Calculated properties

formula  case  functional  remark  activation energy from the adsorbed state [eV]  saddle-point energy relative to the separated reactants [eV]  barrier for the back reaction of the adsorbed products [eV]
SiO2(101) surface (α-cristobalite) bearing 4.9 OH/nm² as single silanols  reaction O-GaMe2* + H2O → O-GaMe(OH)* + CH4 (co-reactant's ligand exchange; following O-H* + GaMe3 → O-GaMe2* + CH4; the grafted Ga is bonded to one O and one OH of the surface), 1.63 nm² slab cell  ωB97M-V//r²SCAN+rVV10  r2SCAN+rVV10 missed its lab check on barriers  1.44  0.61  1.28